Simulation summary

According to rev-vdW-DF2, the band of the C-H stretch of CH bonded to two C and O (3 modes per cell) at the reacting site after the step O-H* + Hf(OiPr)4 → O-Hf(OiPr)3* + iPrOH on α-cristobalite SiO2(101) with 4.9 single silanols per nm² (1.6 nm² cell) (remark: not checked against measurements; the product may have lower forms) has a per-cell infrared absorption intensity for light polarized normal to the surface of 36 km/mol.

According to PBEsol on HSE06 geometries, the La–Y complex (La_{Hf}–Y_{Hf}) in polar orthorhombic HfO2 in Pca2_1 (charge -1, spin 1/2, about C1 symmetry, nucleus: O with 1 Hf at 2.06 Å, 1 O at 2.12 Å, 1 Y at 2.23 Å and 1 La at 2.29 Å, with the most spin) (remark: this charge is never the stable one; the electron may be partly the host's own) has a ¹⁷O hyperfine coupling (A_xx + A_yy + A_zz)/3 of -35.0 MHz, a uniaxial hyperfine constant b of the oxygen-17 nucleus (A∥ = a + 2b) of -71.9 MHz, a nuclear quadrupole coupling constant of ¹⁷O of -7.05 MHz and a spin-up minus spin-down electron count in the atom's Voronoi cell of 0.451 electrons.